Within MACE-MPA-0 (machine-learned potential), Ba₂AuO₃ (Immm, No. 71) is found to have a V/N of 19.0 Å³/atom.

Ti₃SiN₂ (P6₃/mmc, No. 194) was studied in PET-MAD-S 1.6 (machine-learned potential), where its frequency of the lowest Γ-point optical mode (negative values denote imaginary frequencies) equals 92.11 cm⁻¹.

MgZr₂Ge (P4/mmm, No. 123) was studied in PBEsol, where its K0 equals 99 GPa.

Within BEEF-vdW, Hg₂GeSiAs₄ (I4̄2m, No. 121) (lattice fixed to that of Cd₂GeSiAs₄) is found to have a theoretical band gap of 0.00 eV.

MgZn₂S₃ (I4̄m2, No. 119) was studied in vdW-DF-cx, where its V/N equals 21.1 Å³/atom.

Within TM, Sc₂SnSe₅ (P1̄, No. 2) (remark: doubtful: it includes the strain energy of another functional's geometry) is found to have a ΔEf of -1.10 eV atom⁻¹.

Pb₇S₅Se₂ (R3m, No. 160) was studied in PET-OMAD-S (machine-learned potential), where its V/N equals 27.4 Å³/atom.

Within r2SCAN, MgHg₂Zn₃Te₆ (P3m1, No. 156) (-3.6% [0001] uniaxial strain) is found to have a V/N of 31.2 Å³/atom.

Within DD-PBE0, YHBrI (P6₃mc, No. 186) (at a pressure of 3 GPa) is found to have a theoretical band gap of 4.25 eV.

Si5Ge3Sn2 (R3m) (at 4 GPa) was studied in PET-OMat-S (machine-learned potential), where its V/N equals 22.9 Å³/atom.

Within LDA, Be₂ZnHgS₄ (P4̄2m, No. 111) (under biaxial strain of -0.5% in the (001) plane) is found to have a V/N of 17.3 Å³/atom.

SrPb₂O₂Br₂ (C2/m, No. 12) was studied in rVV10, where its frequency of the lowest Γ-point optical mode (negative values denote imaginary frequencies) equals 43.01 cm⁻¹.

Within WC, SrPbSe₂ (P4/mmm, No. 123) is found to have a frequency of the lowest Γ-point optical mode (negative values denote imaginary frequencies) of 41.12 cm⁻¹.

HfRu₂Sb (P4/mmm, No. 123) was studied in PET-MAD-S 1.6 (machine-learned potential), where its frequency of the lowest Γ-point optical mode (negative values denote imaginary frequencies) equals 91.21 cm⁻¹.

Within HSE06+D3, HgPtCl₆ (C2/m, No. 12) (under uniaxial strain of +3% in the [001] direction, other dimensions fixed) (remark: without LO-TO splitting) is found to have an ω_max(Γ) of 343 cm⁻¹.

Within PBEsol, In2AlNAs2 (P3m1) (on the lattice of In2AlNSb2) is found to have a frequency of the lowest Γ-point optical mode (negative values denote imaginary frequencies) of 47.28 cm⁻¹.